Relaxed structures from a DFT study of these cases:
- a C dangling bond (backed by three Si) with added SH near the interface of SiO2 on the polar faces of 4H-SiC
- a C dangling bond (backed by three Si) near the interface of SiO2 on the polar faces of 4H-SiC

They can include metastable forms and reference structures, such as a clean host or a free molecule. Learned potentials proposed many of the starting structures, and made any amorphous part.

A periodic cell (C91H8O63SSi120, charge +4), relaxed in r2SCAN:
283
Lattice="11.0972 0 0 -0.4268 11.089 0 -0.8096 0.6209 25.9901" pbc="T T T"
C 4.059 4.661 0.486
C 4.942 1.663 0.647
C 3.158 7.661 0.593
C 10.867 0.151 0.745
C 7.949 1.068 0.75
C 1.885 2.42 0.738
C 0.954 5.332 0.715
C 6.145 6.898 0.698
C 8.286 9.066 0.705
C 2.317 10.606 0.708
C 9.991 3.087 0.76
C 7.019 3.917 0.774
C 9.144 6.082 0.786
C 0.208 8.277 0.765
C 5.302 9.845 0.764
Si 3.63 2.926 1.222
Si 2.755 5.88 1.152
Si 5.723 5.152 1.294
Si 4.864 8.123 1.327
Si 1.939 8.892 1.343
Si 7.015 10.365 1.283
Si 4.036 11.081 1.347
Si 1.475 0.705 1.371
Si 6.584 2.204 1.367
Si 0.592 3.595 1.371
Si 8.711 4.322 1.398
Si -0.263 6.575 1.441
Si 7.826 7.362 1.357
Si 9.952 9.584 1.4
Si 9.624 1.402 1.493
C 2.743 5.868 3.104
C 1.471 0.696 3.247
C 6.59 2.177 3.244
C 3.617 2.924 3.152
C 0.612 3.633 3.245
C 5.721 5.137 3.189
C 7.874 7.34 3.222
C 4.871 8.098 3.205
C 1.904 8.833 3.216
C 10.012 9.54 3.247
C 7.031 10.335 3.189
C 4.03 11.059 3.228
C 9.602 1.413 3.323
C 8.729 4.379 3.258
C -0.241 6.591 3.274
Si 5.302 3.412 3.844
Si 2.337 4.148 3.81
Si 4.441 6.366 3.817
Si 1.494 7.094 3.834
Si 6.582 8.595 3.834
Si 6.162 0.455 3.862
Si 3.187 1.206 3.852
Si 0.211 1.92 3.916
Si 8.291 2.654 3.894
Si 10.437 4.857 3.892
Si 7.427 5.614 3.854
Si 9.573 7.824 3.889
Si 3.609 9.335 3.863
Si 0.63 10.059 3.879
Si 8.718 10.783 3.896
C 5.31 3.401 5.742
C 2.34 4.145 5.725
C 7.44 5.616 5.741
C 4.45 6.363 5.72
C 1.489 7.093 5.73
C 6.589 8.583 5.729
C 6.169 0.435 5.751
C 3.184 1.193 5.754
C 0.202 1.918 5.79
C 8.297 2.651 5.77
C 10.441 4.869 5.766
C 9.583 7.828 5.763
C 3.606 9.323 5.754
C 0.623 10.051 5.767
C 8.726 10.773 5.773
Si 1.485 0.689 6.403
Si 9.581 1.417 6.387
Si 6.583 2.155 6.378
Si 3.611 2.911 6.385
Si 0.639 3.648 6.381
Si 8.725 4.38 6.372
Si 5.726 5.13 6.359
Si 2.76 5.862 6.375
Si -0.216 6.597 6.368
Si 7.863 7.346 6.362
Si 4.883 8.084 6.368
Si 1.908 8.816 6.384
Si 10.014 9.551 6.398
Si 7.014 10.295 6.393
Si 4.036 11.045 6.39
C 5.726 5.13 8.243
C -0.211 6.6 8.245
C 7.863 7.351 8.236
C 1.48 0.688 8.293
C 9.578 1.408 8.264
C 6.581 2.143 8.262
C 3.612 2.904 8.286
C 0.644 3.646 8.265
C 8.73 4.376 8.252
C 2.759 5.86 8.276
C 4.887 8.082 8.263
C 1.908 8.813 8.276
C 10.013 9.554 8.281
C 7.016 10.297 8.285
C 4.035 11.038 8.287
Si 6.992 3.872 8.842
Si 9.167 6.132 8.831
Si 7.877 0.93 8.925
Si 4.885 1.665 8.947
Si 1.915 2.414 8.934
Si 10.04 3.123 8.863
Si 4.035 4.623 8.924
Si 1.059 5.363 8.919
Si 6.167 6.846 8.893
Si 3.193 7.58 8.921
Si 0.204 8.316 8.907
Si 8.302 9.061 8.908
Si 5.313 9.797 8.926
Si 2.336 10.536 8.92
Si -0.657 11.281 8.918
C 10.056 3.105 10.734
C 6.982 3.862 10.693
C 9.164 6.136 10.679
C 7.88 0.936 10.834
C 1.909 2.425 10.838
C 4.039 4.625 10.829
C 1.055 5.358 10.827
C 6.167 6.845 10.787
C 3.195 7.582 10.826
C 0.195 8.309 10.796
C 8.298 9.059 10.8
C 5.312 9.798 10.829
C 2.329 10.537 10.807
C -0.667 11.291 10.807
C 4.88 1.665 10.873
Si 8.713 4.387 11.117
Si 1.47 0.695 11.431
Si 5.764 5.115 11.407
Si -0.261 6.58 11.42
Si 7.875 7.321 11.406
Si 1.893 8.818 11.44
Si 10.009 9.561 11.419
Si 9.582 1.44 11.488
Si 6.603 2.181 11.475
Si 3.6 2.921 11.525
Si 0.604 3.643 11.487
Si 2.762 5.864 11.48
Si 4.899 8.079 11.485
Si 7.018 10.296 11.46
Si 4.018 11.015 11.499
C 8.769 4.321 12.841
C 1.487 0.683 13.279
C 5.833 5.08 13.279
C -0.276 6.537 13.314
C 7.915 7.267 13.293
C 1.886 8.8 13.307
C 10.025 9.561 13.281
C 7.032 10.279 13.339
C 6.629 2.178 13.4
C 0.578 3.631 13.425
C 2.795 5.865 13.379
C 4.932 8.058 13.415
C 4.026 10.981 13.409
C 9.594 1.451 13.453
C 3.594 2.928 13.477
Si 7.638 5.449 13.831
Si 8.356 2.884 13.922
Si 10.203 4.805 13.889
Si 1.423 7.084 13.934
Si 9.601 7.824 13.881
Si 0.621 10.056 13.918
Si 6.171 0.428 13.993
Si 3.17 1.157 13.994
Si 0.234 1.883 14.033
Si 5.354 3.421 14
Si 4.561 6.307 13.959
Si 6.666 8.534 13.996
Si 8.732 10.781 13.973
Si 2.251 4.207 14.083
Si 3.559 9.222 14.067
C 8.713 4.426 15.167
H 1.255 7.157 15.378
O 9.544 7.949 15.503
O 6.062 0.399 15.595
O 2.969 1.028 15.615
O 5.534 3.635 15.617
O 4.817 6.164 15.573
O 6.999 8.558 15.615
O 0.676 10.223 15.553
O 8.739 10.515 15.593
O 0.451 1.673 15.675
O 1.985 4.484 15.683
O 3.333 8.927 15.666
Si 8.493 9.005 16.176
Si 1.544 0.55 16.259
H 8.684 4.473 16.253
Si 5.199 4.918 16.562
Si 2.4 5.126 17.132
O 2.441 6.74 17.103
Si 3.091 8.23 17.14
Si 6.252 0.705 17.164
H 10.455 1.786 17.151
O 7.483 1.741 17.289
O 3.883 4.561 17.419
O 6.288 5.282 17.685
O 8.763 8.938 17.737
O 4.917 1.413 17.754
O 4.558 8.15 17.793
O 1.229 11.504 17.849
O 6.115 10.359 17.868
O 10.041 1.494 17.973
O 2.102 9.103 18.07
Si 8.621 2.114 18.378
O 1.507 4.556 18.351
O 8.727 3.736 18.505
O 8.961 6.441 18.69
Si 5.595 9.032 18.652
Si 1.482 10.313 18.949
Si 8.399 7.94 18.957
Si 4.582 2.183 19.144
O 6.789 8.028 19.075
O 3.011 2.543 19.234
Si 5.902 5.017 19.285
O 5.504 3.458 19.41
Si 8.719 5.036 19.476
Si 1.907 3.631 19.639
O 0.062 9.989 19.638
O 8.161 1.393 19.758
H 4.852 5.906 19.771
O 4.854 9.533 19.985
O 0.554 2.93 20.191
O 7.257 5.192 20.157
O 2.496 10.652 20.184
O 4.982 1.141 20.307
O 9.071 8.52 20.3
O 9.831 4.821 20.627
Si 4.051 10.743 20.661
Si -0.997 9.653 20.799
O 2.489 4.539 20.886
Si 8.682 1.118 21.251
Si -0.5 3.544 21.265
O 9.255 10.925 21.333
O 9.538 2.421 21.709
O 1.134 6.619 21.692
Si 1.691 5.15 22.147
O -0.186 8.976 22.058
O 7.371 0.887 22.206
O 4.493 10.646 22.226
O 0.412 4.176 22.489
Si 0.254 7.557 22.643
Si 5.621 11.499 23.014
O 10.004 6.713 23.097
O 2.536 5.423 23.51
O 5.285 1.535 23.856
O 8.782 4.455 24.04
O 1.21 7.803 23.988
O 2.267 10.129 24.249
O 6.156 10.563 24.237
O 0.028 11.575 24.229
O 2.71 1.636 24.344
O 9.67 2.106 24.287
O 4.28 3.732 24.257
Si 9.632 5.799 24.348
O 5.063 6.064 24.29
O 3.98 8.32 24.258
O 6.804 8.182 24.363
O 8.75 10.448 24.357
Si 3.704 5.169 24.592
Si 4.16 2.227 24.747
Si 2.446 8.605 24.722
H 7.742 7.252 24.773
Si 5.286 7.558 24.834
Si 1.506 11.408 24.839
Si 10.099 0.68 24.868
Si 7.339 9.732 24.859
Si 8.709 3.156 25.037
S -0.68 8.943 25.063
O 7.387 2.161 25.341
O -0.142 5.762 25.285
O 8.431 6.626 25.265
H 1.002 3.044 25.631
H 6.231 4.506 25.67
H 4.467 10.483 25.661

A periodic cell (C91H8O63SSi120, charge +3, net moment 1 μB), relaxed in r2SCAN:
283
Lattice="11.0972 0 0 -0.4268 11.089 0 -0.8096 0.6209 25.9901" pbc="T T T"
C 4.061 4.672 0.484
C 4.939 1.663 0.641
C 3.159 7.662 0.579
C 7.951 1.076 0.745
C 1.883 2.421 0.747
C 0.973 5.329 0.725
C 6.16 6.903 0.685
C 8.281 9.085 0.693
C 2.31 10.605 0.722
C 10.853 0.158 0.754
C 9.995 3.096 0.782
C 7.027 3.927 0.769
C 9.18 6.093 0.803
C 0.181 8.32 0.845
C 5.294 9.852 0.778
Si 2.763 5.889 1.148
Si 3.63 2.933 1.213
Si 5.731 5.169 1.277
Si 7.837 7.375 1.33
Si 4.868 8.121 1.31
Si 1.927 8.874 1.334
Si 7.016 10.366 1.276
Si 4.028 11.082 1.347
Si 1.463 0.702 1.37
Si 6.583 2.212 1.352
Si 0.599 3.601 1.381
Si 8.72 4.337 1.391
Si 9.953 9.574 1.406
Si 9.625 1.403 1.496
Si -0.228 6.589 1.462
C 2.748 5.874 3.11
C 6.591 2.183 3.236
C 3.619 2.929 3.151
C 5.725 5.144 3.183
C 7.88 7.35 3.214
C 4.873 8.1 3.201
C 1.907 8.837 3.222
C 7.029 10.343 3.192
C 4.028 11.066 3.232
C 1.468 0.7 3.253
C 9.599 1.421 3.33
C 0.614 3.637 3.257
C 8.731 4.392 3.257
C -0.23 6.595 3.294
C 9.998 9.558 3.269
Si 5.303 3.42 3.836
Si 2.339 4.155 3.812
Si 7.429 5.627 3.847
Si 4.444 6.372 3.813
Si 1.501 7.103 3.843
Si 6.584 8.601 3.825
Si 6.161 0.461 3.858
Si 3.183 1.211 3.851
Si 0.208 1.923 3.92
Si 8.29 2.664 3.889
Si 10.439 4.864 3.897
Si 9.574 7.837 3.889
Si 3.608 9.338 3.86
Si 0.624 10.062 3.879
Si 8.715 10.789 3.905
C 5.311 3.405 5.739
C 2.342 4.148 5.729
C 7.441 5.621 5.74
C 4.452 6.366 5.721
C 1.493 7.096 5.74
C 6.59 8.587 5.728
C 6.168 0.44 5.752
C 3.184 1.196 5.756
C 0.201 1.919 5.795
C 8.296 2.656 5.77
C 10.441 4.87 5.771
C 9.584 7.831 5.768
C 3.608 9.326 5.755
C 0.624 10.053 5.772
C 8.723 10.78 5.782
Si 1.485 0.69 6.405
Si 9.579 1.42 6.391
Si 6.584 2.159 6.378
Si 3.613 2.913 6.386
Si 0.641 3.649 6.384
Si 8.725 4.383 6.374
Si 5.729 5.132 6.358
Si 2.764 5.864 6.379
Si -0.214 6.6 6.371
Si 7.864 7.349 6.362
Si 4.885 8.086 6.368
Si 1.911 8.819 6.388
Si 10.014 9.555 6.4
Si 7.014 10.298 6.396
Si 4.037 11.047 6.39
C 5.725 5.131 8.244
C -0.212 6.601 8.248
C 7.861 7.352 8.238
C 1.479 0.69 8.295
C 9.576 1.411 8.266
C 6.58 2.145 8.262
C 3.612 2.905 8.287
C 0.644 3.647 8.266
C 8.729 4.377 8.253
C 2.759 5.861 8.279
C 4.886 8.083 8.264
C 1.907 8.815 8.28
C 10.011 9.556 8.284
C 7.013 10.298 8.288
C 4.034 11.039 8.288
Si 6.992 3.872 8.845
Si 9.165 6.131 8.834
Si 7.875 0.931 8.927
Si 4.884 1.665 8.949
Si 1.914 2.415 8.936
Si 10.04 3.124 8.865
Si 4.036 4.623 8.926
Si 1.058 5.363 8.921
Si 6.166 6.846 8.895
Si 3.193 7.581 8.924
Si 0.203 8.317 8.91
Si 8.3 9.061 8.911
Si 5.311 9.798 8.929
Si 2.335 10.537 8.923
Si -0.66 11.282 8.92
C 10.053 3.104 10.731
C 6.981 3.86 10.696
C 9.162 6.134 10.682
C 7.878 0.935 10.835
C 1.907 2.424 10.838
C 4.037 4.623 10.831
C 1.053 5.356 10.828
C 6.165 6.843 10.789
C 3.193 7.581 10.828
C 0.193 8.308 10.798
C 8.296 9.057 10.802
C 5.309 9.796 10.831
C 2.326 10.536 10.808
C -0.67 11.289 10.809
C 4.879 1.663 10.875
Si 8.716 4.38 11.12
Si 1.468 0.693 11.43
Si 5.764 5.111 11.41
Si -0.262 6.577 11.42
Si 7.875 7.317 11.407
Si 1.892 8.815 11.44
Si 10.007 9.559 11.419
Si 9.58 1.439 11.487
Si 6.601 2.178 11.476
Si 3.598 2.918 11.525
Si 0.601 3.64 11.484
Si 2.76 5.861 11.479
Si 4.897 8.076 11.486
Si 7.017 10.293 11.461
Si 4.016 11.012 11.499
C 8.756 4.325 12.844
C 1.482 0.681 13.278
C 5.826 5.079 13.283
C -0.281 6.535 13.314
C 7.909 7.267 13.295
C 1.881 8.799 13.306
C 10.02 9.56 13.282
C 7.028 10.276 13.34
C 6.623 2.175 13.403
C 0.571 3.629 13.422
C 2.789 5.863 13.378
C 4.926 8.055 13.417
C 4.021 10.979 13.41
C 9.588 1.45 13.455
C 3.588 2.925 13.476
Si 7.636 5.444 13.831
Si 8.353 2.883 13.921
Si 10.197 4.801 13.886
Si 1.42 7.081 13.93
Si 9.597 7.82 13.879
Si 0.618 10.052 13.913
Si 6.168 0.423 13.991
Si 3.165 1.153 13.991
Si 0.229 1.88 14.027
Si 5.349 3.417 13.997
Si 4.556 6.303 13.958
Si 6.662 8.529 13.993
Si 8.728 10.776 13.973
Si 2.245 4.202 14.075
Si 3.556 9.217 14.065
C 8.713 4.42 15.171
H 1.252 7.156 15.374
O 9.54 7.942 15.502
O 0.67 10.217 15.549
O 6.058 0.382 15.593
O 2.962 1.024 15.613
O 5.523 3.627 15.616
O 4.803 6.158 15.574
O 6.992 8.55 15.614
O 8.733 10.504 15.596
O 0.445 1.668 15.672
O 1.972 4.478 15.675
O 3.328 8.916 15.665
Si 8.485 8.993 16.177
Si 1.536 0.544 16.255
H 8.688 4.464 16.258
Si 5.183 4.908 16.56
H 10.432 1.772 17.131
Si 2.383 5.112 17.128
O 2.427 6.727 17.105
Si 3.082 8.216 17.137
Si 6.239 0.685 17.163
O 7.467 1.721 17.295
O 3.865 4.547 17.413
O 4.9 1.391 17.743
O 6.267 5.269 17.689
O 8.748 8.91 17.737
O 4.548 8.131 17.792
O 1.219 11.489 17.844
O 6.101 10.34 17.869
O 10.028 1.478 17.957
O 2.094 9.091 18.064
O 1.484 4.534 18.338
Si 8.61 2.09 18.382
O 8.707 3.712 18.509
O 8.935 6.41 18.698
Si 5.581 9.015 18.657
Si 1.466 10.296 18.945
Si 8.385 7.915 18.962
Si 4.551 2.159 19.131
O 6.775 8.014 19.082
O 2.976 2.508 19.199
Si 5.872 4.996 19.286
O 5.464 3.44 19.4
Si 8.69 5.006 19.487
Si 1.876 3.596 19.621
O 0.04 9.969 19.615
O 8.161 1.364 19.759
H 4.825 5.89 19.77
O 4.831 9.517 19.982
O 0.516 2.905 20.17
O 7.225 5.162 20.16
O 2.473 10.631 20.184
O 4.953 1.121 20.296
O 9.07 8.485 20.299
O 9.789 4.779 20.646
Si 4.029 10.725 20.667
Si -0.995 9.617 20.799
O 2.478 4.479 20.869
Si 8.665 1.073 21.26
Si -0.524 3.504 21.27
O 9.244 10.885 21.322
O 1.103 6.551 21.626
O 9.525 2.373 21.726
O -0.151 8.945 22.028
Si 1.68 5.108 22.125
O 7.337 0.847 22.186
O 4.47 10.633 22.227
O 0.402 4.13 22.48
Si 0.333 7.542 22.631
Si 5.581 11.509 23.023
O 10.077 6.72 23.14
O 2.537 5.366 23.475
O 5.227 1.603 23.764
O 1.396 7.759 23.85
O 8.759 4.487 24.078
O 9.76 2.18 24.333
O 4.29 3.758 24.297
O 5.044 6.103 24.27
O 6.759 8.3 24.312
O 4.028 8.383 24.282
O 2.257 10.142 24.263
O 8.593 10.637 24.278
O 6.059 10.669 24.321
O -0.007 11.494 24.266
O 2.669 1.653 24.357
Si 9.688 5.776 24.363
Si 3.703 5.2 24.579
Si 4.133 2.243 24.731
Si 2.479 8.607 24.694
Si 5.348 7.601 24.802
Si 7.288 9.791 24.827
Si 10.055 0.69 24.866
Si 1.486 11.408 24.854
Si 8.73 3.172 25.059
H 8.912 7.685 25.072
S -0.806 8.879 25.095
O 7.411 2.166 25.335
O -0.075 5.691 25.287
O 8.541 6.714 25.273
H 0.988 3.049 25.641
H 6.239 4.525 25.664
H 4.461 10.487 25.676

A periodic cell (C91H8O63SSi120, charge +2), relaxed in r2SCAN:
283
Lattice="11.0972 0 0 -0.4268 11.089 0 -0.8096 0.6209 25.9901" pbc="T T T"
C 4.082 4.649 0.479
C 3.184 7.652 0.567
C 7.986 1.089 0.721
C 4.946 1.661 0.666
C 0.992 5.349 0.715
C 6.173 6.901 0.691
C 0.132 8.357 0.749
C 8.294 9.097 0.695
C 2.325 10.6 0.73
C 10.877 0.177 0.781
C 1.901 2.427 0.76
C 10.014 3.128 0.801
C 7.048 3.928 0.774
C 9.185 6.099 0.789
C 5.316 9.856 0.764
Si 2.785 5.88 1.148
Si 3.644 2.926 1.239
Si 5.745 5.156 1.289
Si 7.858 7.381 1.345
Si 4.883 8.13 1.315
Si 1.924 8.85 1.297
Si 7.035 10.377 1.265
Si 1.484 0.707 1.392
Si 6.607 2.211 1.351
Si 0.618 3.614 1.395
Si 8.732 4.346 1.421
Si -0.23 6.582 1.446
Si 9.956 9.588 1.425
Si 4.044 11.075 1.363
Si 9.643 1.425 1.506
C 2.763 5.876 3.103
C 6.608 2.184 3.233
C 3.632 2.931 3.162
C 5.737 5.146 3.185
C 7.887 7.357 3.216
C 4.882 8.105 3.196
C 1.901 8.833 3.191
C 7.042 10.352 3.183
C 4.04 11.064 3.236
C 1.484 0.706 3.263
C 9.61 1.433 3.334
C 0.63 3.65 3.262
C 8.74 4.398 3.274
C -0.221 6.612 3.275
C 10.003 9.57 3.277
Si 5.319 3.419 3.845
Si 2.356 4.159 3.822
Si 4.456 6.374 3.817
Si 1.511 7.104 3.838
Si 6.593 8.611 3.83
Si 6.175 0.463 3.863
Si 3.198 1.212 3.864
Si 0.221 1.93 3.928
Si 8.302 2.667 3.904
Si 10.45 4.87 3.902
Si 7.439 5.632 3.859
Si 9.582 7.847 3.895
Si 3.609 9.337 3.854
Si 0.632 10.065 3.88
Si 8.724 10.799 3.912
C 5.322 3.41 5.741
C 2.352 4.155 5.73
C 7.446 5.629 5.743
C 4.46 6.372 5.718
C 1.498 7.102 5.732
C 6.596 8.595 5.726
C 3.61 9.329 5.747
C 6.176 0.446 5.751
C 3.193 1.202 5.76
C 0.209 1.927 5.796
C 8.303 2.663 5.775
C 10.449 4.881 5.769
C 9.59 7.838 5.768
C 0.631 10.058 5.769
C 8.728 10.789 5.783
Si 1.492 0.697 6.408
Si 9.586 1.427 6.397
Si 6.591 2.166 6.386
Si 3.622 2.921 6.391
Si 0.65 3.658 6.387
Si 8.732 4.392 6.38
Si 5.734 5.14 6.364
Si 2.77 5.873 6.382
Si -0.208 6.609 6.375
Si 7.869 7.358 6.368
Si 4.889 8.094 6.369
Si 1.914 8.824 6.39
Si 10.018 9.563 6.404
Si 7.019 10.307 6.401
Si 4.043 11.052 6.392
C 5.731 5.137 8.244
C -0.207 6.608 8.247
C 7.867 7.358 8.239
C 1.484 0.695 8.293
C 9.582 1.417 8.264
C 6.586 2.151 8.264
C 3.619 2.911 8.286
C 0.649 3.654 8.261
C 8.735 4.384 8.252
C 2.764 5.867 8.277
C 4.892 8.089 8.262
C 1.912 8.82 8.277
C 10.017 9.561 8.283
C 7.019 10.304 8.288
C 4.04 11.044 8.286
Si 6.997 3.881 8.847
Si 9.169 6.138 8.836
Si 7.879 0.94 8.927
Si 4.888 1.673 8.948
Si 1.917 2.424 8.933
Si 10.044 3.131 8.863
Si 4.039 4.632 8.925
Si 1.06 5.371 8.919
Si 6.169 6.855 8.896
Si 3.195 7.589 8.922
Si 0.205 8.325 8.909
Si 8.303 9.07 8.912
Si 5.314 9.805 8.93
Si 2.338 10.544 8.922
Si -0.658 11.29 8.919
C 10.053 3.113 10.723
C 6.985 3.867 10.696
C 9.165 6.139 10.682
C 7.88 0.94 10.834
C 1.91 2.429 10.834
C 4.04 4.629 10.83
C 1.055 5.363 10.825
C 6.169 6.849 10.79
C 3.196 7.587 10.825
C 0.196 8.315 10.796
C 8.299 9.063 10.802
C 5.313 9.802 10.831
C 2.33 10.542 10.806
C -0.666 11.294 10.807
C 4.882 1.668 10.873
Si 8.728 4.377 11.12
Si 1.473 0.696 11.423
Si 5.771 5.113 11.407
Si -0.257 6.581 11.414
Si 7.882 7.319 11.405
Si 1.898 8.819 11.433
Si 10.013 9.563 11.414
Si 9.586 1.444 11.476
Si 6.606 2.182 11.47
Si 3.602 2.922 11.515
Si 0.604 3.642 11.473
Si 2.765 5.864 11.471
Si 4.902 8.079 11.48
Si 7.022 10.297 11.457
Si 4.022 11.016 11.494
C 8.745 4.345 12.843
C 1.48 0.69 13.274
C 5.82 5.09 13.284
C -0.282 6.544 13.311
C 7.905 7.279 13.296
C 1.882 8.807 13.303
C 10.019 9.569 13.28
C 7.026 10.286 13.34
C 9.585 1.459 13.449
C 6.621 2.184 13.4
C 0.566 3.636 13.416
C 2.785 5.87 13.373
C 4.922 8.063 13.417
C 4.02 10.989 13.41
C 3.585 2.932 13.471
Si 7.637 5.45 13.823
Si 8.355 2.891 13.909
Si 10.197 4.806 13.875
Si 4.554 6.309 13.948
Si 1.421 7.086 13.918
Si 9.598 7.826 13.869
Si 0.619 10.057 13.901
Si 6.17 0.431 13.981
Si 3.165 1.159 13.98
Si 0.226 1.886 14.013
Si 5.348 3.423 13.984
Si 6.663 8.535 13.984
Si 8.729 10.783 13.963
Si 2.245 4.206 14.059
Si 3.557 9.223 14.055
C 8.719 4.421 15.17
H 1.257 7.163 15.363
O 9.541 7.948 15.497
O 0.672 10.221 15.541
O 6.064 0.397 15.59
O 2.957 1.036 15.607
O 5.512 3.629 15.612
O 4.787 6.164 15.574
O 6.987 8.559 15.613
O 8.733 10.511 15.592
O 0.431 1.671 15.667
O 1.974 4.479 15.667
O 3.33 8.924 15.665
Si 1.531 0.552 16.236
Si 8.483 8.998 16.163
H 8.698 4.462 16.256
Si 5.171 4.911 16.547
H 10.394 1.732 17.11
Si 2.375 5.114 17.116
O 2.419 6.729 17.11
Si 3.071 8.22 17.126
Si 6.22 0.696 17.158
O 7.444 1.73 17.329
O 3.858 4.552 17.416
O 4.877 1.402 17.733
O 6.253 5.271 17.684
O 8.74 8.906 17.73
O 4.527 8.141 17.81
O 1.209 11.496 17.831
O 6.075 10.354 17.877
O 10.011 1.478 17.961
O 2.074 9.09 18.056
O 1.47 4.537 18.329
Si 8.6 2.091 18.398
O 8.696 3.713 18.533
O 8.923 6.408 18.72
Si 5.567 9.025 18.662
Si 1.452 10.303 18.927
Si 8.375 7.919 18.956
Si 4.526 2.168 19.119
O 6.766 8.026 19.085
O 2.949 2.507 19.202
Si 5.847 5.004 19.274
O 5.433 3.451 19.403
Si 8.666 5.006 19.507
Si 1.849 3.6 19.613
O 0.028 9.988 19.612
O 8.167 1.377 19.79
H 4.804 5.904 19.757
O 4.836 9.527 20.003
O 0.484 2.919 20.171
O 7.193 5.169 20.163
O 2.464 10.633 20.169
O 4.937 1.131 20.282
O 9.064 8.488 20.294
O 9.744 4.766 20.686
Si 4.015 10.739 20.66
Si -0.999 9.618 20.795
O 2.46 4.48 20.861
Si 8.652 1.064 21.291
Si -0.545 3.499 21.295
O 9.225 10.87 21.339
O 1.105 6.549 21.657
O 9.526 2.352 21.781
O -0.146 8.945 22.018
Si 1.675 5.098 22.131
O 7.306 0.839 22.2
O 4.422 10.662 22.23
O 0.403 4.121 22.487
Si 0.326 7.551 22.653
O 10.064 6.728 23.133
Si 5.605 11.394 23.063
O 2.56 5.316 23.476
O 1.407 7.77 23.854
O 5.304 1.393 24.003
O 8.818 4.492 24.045
O 6.143 10.329 24.167
O 4.342 3.684 24.262
O 5.055 6.052 24.28
O 6.881 8.096 24.335
O 4.055 8.355 24.252
O 2.31 10.133 24.281
O 8.543 10.9 24.257
O 0.011 11.384 24.307
O 2.687 1.635 24.359
O 9.96 2.288 24.42
Si 9.676 5.83 24.396
Si 3.722 5.12 24.578
H 7.581 7.374 24.629
Si 2.499 8.591 24.69
Si 4.16 2.189 24.779
Si 5.308 7.541 24.836
Si 7.504 9.773 24.834
Si 10.116 0.764 24.904
Si 1.518 11.386 24.872
Si 8.812 3.215 25.066
S -1.063 8.814 25.056
O 7.512 2.172 25.314
O -0.06 5.717 25.287
O 8.503 6.613 25.316
H 1.01 3.055 25.655
H 6.28 4.524 25.67
H 4.483 10.493 25.661
